DFT results

r2SCAN+U gives Na₃NiSiO₄(CO₃) (P2₁/m, #11) an average Bader volume of Na of 8.3 Å³, an average Bader volume of Ni of 8.4 Å³, an average Bader volume of Si of 2.8 Å³, an average Bader volume of C of 3.4 Å³ and an average Bader volume of O of 15.2 Å³.
DFT (r2SCAN) gives Ca2PtGeSi2 (Fmmm) an average Bader volume of Ca of 13.9 Å³, an average Bader volume of Pt of 30.7 Å³, an average Bader volume of Ge of 25.1 Å³ and an average Bader volume of Si of 21.8 Å³.
r2SCAN+rVV10 predicts that YCuSnTe₃ (yttrium copper tin telluride) (Pnma, #62) has an average Bader volume of Y of 16.1 Å³, an average Bader volume of Cu of 16.1 Å³, an average Bader volume of Sn of 25.2 Å³ and an average Bader volume of Te of 37.4 Å³.
DFT (r2SCAN) predicts that the Ca-Au-Ga compound Ca₃Au₂Ga₉ (Immm, #71) has an average Bader volume of Ca of 13.7 Å³, an average Bader volume of Au of 24.7 Å³ and an average Bader volume of Ga of 19.7 Å³.